Computed values

Cl substituting for W at the (114)[1-10] symmetric tilt grain boundary in C11b WSi2 (substituting for W 0.5 Å from the boundary plane, one solute atom per 0.82 nm²) was studied in DFT (r2SCAN) (remark: not checked against measurements), where its solute segregation energy, referenced to a substitutional site in bulk WSi2 (negative values favour segregation) equals -1.52 eV.